According to r2SCAN, Sr2Cu4AlSi3 [P-4m2] has a bandwidth of hyperbolic dispersion of 0.00 eV and an average interband ε₂ between 800 and 2500 nm of 23.
At the GW (G₀W₀@r²SCAN) level, orthorhombic ZrCaO<sub>3</sub> [Pnma, No. 62] shows a calculated E<sub>g</sub> of 6.3 eV.
At the r2SCAN level, trigonal GaCo<sub>3</sub>Fe<sub>2</sub> [P-3m1, No. 164] shows an electric field gradient V<sub>zz</sub> at Ga of 0.62 ×10²¹ V/m², a quadrupole asymmetry parameter for gallium of 0.00, a magnitude of C<sub>Q</sub>(Ga) of 2.55 MHz and a highest NQR transition frequency for Ga of 1.28 MHz.
At the r²SCAN+rVV10 level, rhombohedral ZrHo<sub>3</sub>K<sub>3</sub>Se<sub>8</sub> [R-3m, No. 166] shows a mean atomic volume of 29 Å3/atom.